Calculated properties

According to rev-vdW-DF2, Ru2ZrN (Cmmm, orthorhombic) (remark: doubtful: it includes the strain energy of another functional's geometry) has a ΔE_f of -0.30 eV/atom.
According to WC, NbWVC3 (Cm, monoclinic) (remark: doubtful: it includes the strain energy of another functional's geometry) has a ΔE_f of -0.17 eV/atom.
At the MS2 level, Y2TeSeH2 (P-6m2) (remark: doubtful: it includes the strain energy of another functional's geometry) shows a ΔE_f of -1.45 eV/atom.
According to optB86b-vdW, Hf2InGa (P4/mmm, tetragonal) has a ΔE_f of -0.32 eV/atom.